Calculated properties

| Formula | Symmetry | Theory | Result |
|---|---|---|---|
| rhombohedral Tl2Pt(IO3)6 | R-3 | DFT (r2SCAN) | nearest-neighbour I–O distance 1.80 Å; nearest-neighbour Pt–O distance 2.00 Å; nearest-neighbour Tl–O distance 2.89 Å |
| Heusler YbAu2In | - | DFT (r2SCAN) | nearest-neighbour Au–In distance 3.01 Å; nearest-neighbour Yb–Au distance 3.01 Å |
| monoclinic Co3Ni4Ir | C2/m | DFT (r2SCAN) | nearest-neighbour Co–Ni distance 2.46 Å; nearest-neighbour Co–Ir distance 2.50 Å |
| triclinic Cs3TmF6 | P-1 | DFT (r2SCAN) | nearest-neighbour Tm–F distance 2.13 Å; nearest-neighbour Cs–F distance 2.89 Å |
| tetragonal IrPd8 | I4/mmm | DFT (r2SCAN) | smallest palladium–palladium separation d_min 2.72 Å; nearest-neighbour Ir–Pd distance 2.74 Å |
| monoclinic BaAg2HfF8 | P2/m | DFT (r2SCAN) | nearest-neighbour Hf–F distance 2.01 Å; nearest-neighbour Ag–F distance 2.39 Å; nearest-neighbour Ba–F distance 2.59 Å |
| rhombohedral Sc3Co7Zn2 | R-3m | DFT (r2SCAN) | smallest cobalt–cobalt separation d_min 2.42 Å; nearest-neighbour Co–Zn distance 2.49 Å; nearest-neighbour Sc–Co distance 2.78 Å; nearest-neighbour Sc–Zn distance 2.81 Å |
| monoclinic SbSe2 | Cm | r2SCAN+rVV10 | smallest selenium–selenium separation d_min 2.37 Å; nearest-neighbour Sb–Se distance 2.57 Å |
| hexagonal MgNi3Sn2 | P6/mmm | DFT (r2SCAN) | nearest-neighbour Ni–Sn distance 2.54 Å; nearest-neighbour Mg–Sn distance 3.10 Å |
| orthorhombic BaCa7 | Immm | DFT (r2SCAN) | smallest calcium–calcium separation d_min 3.77 Å; smallest barium–barium separation d_min 3.93 Å |
| hexagonal Sr2Ca3Sb3 | P63/mcm | r2SCAN+rVV10 | nearest-neighbour Ca–Sb distance 3.11 Å; nearest-neighbour Sr–Sb distance 3.39 Å |
| orthorhombic Y3Rh | Cmcm | DFT (r2SCAN) | nearest-neighbour Y–Rh distance 2.85 Å |
| orthorhombic BaAg2Ga3 | Cmcm | DFT (r2SCAN) | smallest gallium–gallium separation d_min 2.61 Å; nearest-neighbour Ag–Ga distance 2.65 Å; nearest-neighbour Ba–Ga distance 3.48 Å |
| orthorhombic Ca3PtAg2 | Cmmm | DFT (r2SCAN) | nearest-neighbour Ca–Pt distance 3.00 Å; nearest-neighbour Ca–Ag distance 3.08 Å |
| Mg5In2Sn | Immm | DFT (r2SCAN) | nearest-neighbour Mg–In distance 3.16 Å; smallest magnesium–magnesium separation d_min 3.16 Å; nearest-neighbour Mg–Sn distance 3.16 Å |
| trigonal NaNpOsO6 | P-31c | DFT (r2SCAN) | nearest-neighbour Os–O distance 1.95 Å; nearest-neighbour Np–O distance 2.08 Å; nearest-neighbour Na–O distance 2.41 Å |